Simulation summary

Calculations on D019 Fe3Ge (double counting: fixed, kelvin: 600, wavelength: 555) with r2SCAN+DMFT at 600 K with a fixed double counting yield a PM-phase bandgap Eg in the DMFT calculation of optical spectra of 0.0 eV, a 555 nm optical reflectivity within DMFT of 56 %, a DMFT absorption coefficient at 555 nm of 75.6 per μm, a ratio of DMFT to DFT optical spectral weight up to 0.5 eV of 76 %, a DMFT solar absorptance of a flat metal surface of 39 % and a visible light transmittance of a 10 nm metal film (DMFT) of 24 %. Calculations on Ti2GeN (space group P63/mmc) (double counting: following, bands: r2scan, kelvin: 600, wavelength: 5000) with r2SCAN+DMFT at 600 K with no U on the anions yield a PM-phase bandgap Eg in the DMFT calculation of optical spectra of 0.0 eV, a 5000 nm optical reflectivity within DMFT of 93 %, a DMFT absorption coefficient at 5000 nm of 48.5 per μm, a ratio of DMFT to DFT optical spectral weight up to 0.5 eV of 96 %, a solar absorptance αs of a planar surface (DMFT) of 39.2 % and a visible light transmittance of a 10 nm metal film (DMFT) of 26 %.